NaBa2Ni3O6 [Fmmm, #69] | SCAN | largest spin moment on one atom: 0.361 μB
AlBr4 [P-1, #2], neutral hydrogen interstitial defect (H_i), 30 atoms/cell | r²SCAN+D3(BJ) (remark: doubtful) | largest spin moment on one atom: 0.807 μB
NaTl2CrCl6 [P-3m1, #164], (10-10) surface, 11.9 Å thick | r²SCAN+rVV10 | largest spin moment on one atom: 2.800 μB
Li2MnTeO6 [C2, #5] | vdW-DF-cx+U | largest spin moment on one atom: 3.091 μB
ZrVSi2O7 [C2] | DFT (r2SCAN) | largest spin moment on one atom: 2.587 μB
Ta2MoCo8Ni [P3m1, #156] | HSE03 | largest spin moment on one atom: 1.975 μB
CuNi3V4O14 [P1, #1] | AM05 | largest spin moment on one atom: 1.529 μB
CrBr2 [P42/mnm], (001) surface, 9.4 Å film | HISS | largest spin moment on one atom: 3.793 μB
VNbO4 [P2/c] | hybrid DFT (HSE06) | largest spin moment on one atom: 1.646 μB
Cs6OTe2 [Fm-3m, #225], arsenic at the tellurium position (AsTe), x_As = 25% | DFT (LDA) (remark: doubtful: differences from other cells or methods may come from unequal k-meshes, smearings or other settings) | largest spin moment on one atom: 0.333 μB
Ba3VO6 [Cmc21, #36] | DFT-PBEsol | largest spin moment on one atom: 0.493 μB
Ni2Ge3O8 [C2/m, #12], (110) surface, 4.9 Å thick | DFT-PBEsol | largest spin moment on one atom: 1.474 μB
InNiF6 [R-3, #148] | vdW-DF2 | largest spin moment on one atom: 0.833 μB
CsVMo2O8, (10-10) surface slab, about 15 Å thick, with tungsten in place of the outermost molybdenum | hybrid DFT (HSE06) | largest spin moment on one atom: 1.519 μB
ScVO3 [R3c, #161] | hybrid DFT (HSE06) | largest spin moment on one atom: 1.855 μB
cubic Cu3N, chromium at the copper position (CrCu), x_Cr = 2.08% | hybrid DFT (HSE06) (remark: doubtful: differences from other cells or methods may come from unequal k-meshes, smearings or other settings) | largest spin moment on one atom: 3.511 μB
Cs2VCl4Br2 [I4/mmm], (100) surface, 11.0 Å film | DFT (r2SCAN) | largest spin moment on one atom: 1.010 μB
Cs3Cl2Br [P-3m1], O substituting for Cl, 1 in 8 | DFT (r2SCAN) (remark: doubtful: two programs disagree under PBEsol) | largest spin moment on one atom: 0.748 μB
ScVF6 [Fm-3m] | DFT (r2SCAN) | largest spin moment on one atom: 1.650 μB
Ba2CuGe2O7 [P-421m], (100) surface, 8.5 Å film | PBEsol+U | largest spin moment on one atom: 0.597 μB
Co4PtNi3 [R3m, #160], (11-20) surface, 3.8 Å thick | DFT (r2SCAN) | largest spin moment on one atom: 2.155 μB
CdVO3 [Pnma, #62], (100) surface, 14.3 Å thick | r²SCAN+D3(BJ) | largest spin moment on one atom: 0.786 μB
Na3CrO4 [I-42m, #121], (100) surface, 10.0 Å thick | hybrid DFT (HSE06) | largest spin moment on one atom: 0.876 μB
GdAlO3 perovskite [Pnma] | DFT (r2SCAN) | largest spin moment on one atom: 6.926 μB; vs experimental value: ordered moment = 6.1 μB (for Gd, below 0.83 of the Néel temperature, neutron diffraction)
α-TeO2 [P41212], Ru substituting for Te, 1 in 8 | DFT (r2SCAN) (remark: doubtful: differences from other cells or methods may come from unequal k-meshes, smearings or other settings) | largest spin moment on one atom: 1.266 μB
GdTe3 [Cmcm], sheet, 2 layers | rVV10 | largest spin moment on one atom: 6.980 μB
CuMnBiSe3 [P21/m, #11], (010) surface, 7.9 Å thick | HISS (remark: not the ground state) | largest spin moment on one atom: 4.591 μB
TiVO4 [P21/m], (010) surface, 7.3 Å film | TASK | largest spin moment on one atom: 1.837 μB
PbFCl-type HoSF | HSE12s | largest spin moment on one atom: 3.961 μB
monoclinic fergusonite LuNbO4, rhenium at the lutetium position (ReLu), 1 of 4 replaced | DFT-PBEsol (remark: doubtful: two programs disagree under PBEsol) | largest spin moment on one atom: 1.147 μB
NaMn3O6 [C2/m] | LDA+U | largest spin moment on one atom: 3.402 μB
Cd6Hg4Zn2SbSe11 [Cm, #8] | DFT (r2SCAN) (remark: doubtful: the moment doesn't fit the electron count, so bands are partly filled on this k-mesh) | largest spin moment on one atom: 0.208 μB